hydroxylated (0001) slab of wurtzite ZnO (bridging OH: 5.6 nm⁻²), surface O atom (bonded to 2 H and Zn; donating an H bond to O; 0.7 Å above the adsorbate-free surface's top heavy atom) beside reacted SiH3(NiPr2) (split into C6H16NSi (on O) and H (on Zn)), coverage 0.92 per nm² by r²SCAN ΔSCF on r²SCAN+rVV10 geometries (remark: its lab check passed, but had no case like this; the slab has an unscreened polarization field; other products may be lower) => final-state component of the O 1s CLS (referenced to the substrate line) 1.66 eV